We ran RPBE on rescaled rev-vdW-DF2 geometries on H at a subsurface interstitial site of Pd(111) (1.7 H/nm², most stable site at a depth of 2.15–4.3 Å) (remark: the same calculation in rev-vdW-DF2 missed its lab check on pure metals) and found that its reaction energy ΔE for 1/2 H2(g) → absorbed H (ΔE < 0 exothermic) is 0.06 eV and its relative energy vs. surface H is 0.49 eV.
We ran PBE0-D3(BJ)//ωB97X-D3(BJ) on the gas-phase ion-pair formation e⁻ + HfCp2Cl → HfCp2⁺ + Cl⁻ + e⁻ (remark: not checked against measurements) and found that its minimum energy thermochemically required for the reaction at 0 K is 7.15 eV.